First-principles data

Q: What does r²SCAN give for ZnCd2WN4 in Pc (-0.75% biaxial strain in the (001) plane)?
A: The cell length a is 5.571 Å, the length of lattice vector b is 5.840 Å, the lattice parameter c is 8.900 Å, the mass per unit volume is 7.758 g/cm³, the average distance from each atom to its closest neighbor is 1.988 Å and the shortest W–neighbor distance in the first coordination shell is 1.864 Å.

Q: What does PBEsol give for calcite-type sodium nitrate (at 4 GPa)?
A: The cell length a is 5.024 Å, the lattice parameter c is 15.26 Å, the mass per unit volume is 2.538 g/cm³, the average distance from each atom to its closest neighbor is 1.466 Å, the shortest O–neighbor distance in the first coordination shell is 1.257 Å and the distance from oxygen to the furthest atom in its first coordination sphere is 1.257 Å.
In experiments on NaNO3 (soda niter (calcite type), R-3c) at ambient pressure, a = 5.07, c = 16.829 Å (298 K, X-ray diffraction). In experiments on NaNO3 (soda-niter, R-3c) at ambient pressure, the density is 2.261 g/cm³.